Calculated properties

Calculations on ordered GeS₀.₅Te₀.₅Se [Cm] with LDA (remark: doubtful: it includes the strain energy of another functional's geometry) yield a mixing energy relative to Ge₂SSe₃ and Ge₂STe₃ in the Cm structure of 9.640 meV/atom.